Simulation summary

Crystal & Method & Remark & low-frequency dielectric constant \\
\hline
amorphous Si69Al31 oxynitride with 17% N & DFT-r2SCAN & a learned potential made the glass & 5.560 \\
non-crystalline aluminum hafnium oxide (Al$_{0.77}$Hf$_{0.23}$O$_{1.615}$) & DFT-r2SCAN & a learned potential made the glass & 11.799 \\
non-crystalline aluminum lanthanum silicon hafnium oxide (La/(Al+La+Si+Hf) = 0.24, Si/(Al+La+Si+Hf) = 0.23, Hf/(Al+La+Si+Hf) = 0.17) & DFT-r2SCAN & a learned potential made the glass & 12.900 \\
amorphous Si72Ti16Al12 oxide & DFT-r2SCAN & a learned potential made the glass & 5.402 \\
non-crystalline Se-Ge-Si (26 at.% Ge and 5 at.% Si, balance Se) & DFT-r2SCAN & a learned potential made the glass & 7.966 \\
non-crystalline hafnium aluminum tantalum oxide (Al/(Hf+Al+Ta) = 0.3, Ta/(Hf+Al+Ta) = 0.2) & DFT-r2SCAN & a learned potential made the glass & 16.010 \\
non-crystalline hafnium aluminum silicon oxide (Al/(Hf+Al+Si) = 0.23, Si/(Hf+Al+Si) = 0.07) & DFT-r2SCAN & a learned potential made the glass & 15.017 \\
amorphous Ge40Zn37B23 oxide & DFT-r2SCAN & a learned potential made the glass & 8.414 \\
non-crystalline silicon yttrium boron oxide (Y/(Si+Y+B) = 0.23, B/(Si+Y+B) = 0.08) & DFT-r2SCAN & a learned potential made the glass & 6.850 \\
non-crystalline silicon aluminum boron oxide (Al/(Si+Al+B) = 0.32, B/(Si+Al+B) = 0.1) & DFT-r2SCAN & a learned potential made the glass & 4.789 \\
non-crystalline SiCaON (27.3 at.% Si, 15.4 at.% Ca, 32.1 at.% O and 25.2 at.% N) & DFT-r2SCAN & a learned potential made the glass & 9.681 \\
non-crystalline Te-Ge-As-Se (31 at.% Ge, 12 at.% As and 10 at.% Se, balance Te) & DFT-r2SCAN & a learned potential made the glass & 16.721 \\
non-crystalline zinc indium aluminum oxide (In/(Zn+In+Al) = 0.31, Al/(Zn+In+Al) = 0.18) & DFT-r2SCAN & a learned potential made the glass & 13.026 \\
amorphous Hf35Sr23Zr22Al20 oxide & DFT-r2SCAN & a learned potential made the glass & 15.724 \\
non-crystalline aluminum titanium oxide (Al$_{0.79}$Ti$_{0.21}$O$_{1.605}$) & DFT-r2SCAN & a learned potential made the glass & 11.532 \\
non-crystalline Zr-Ti-Hf-O (cation ratio Zr:Ti:Hf = 67:17:16) & DFT-r2SCAN & a learned potential made the glass & 22.292 \\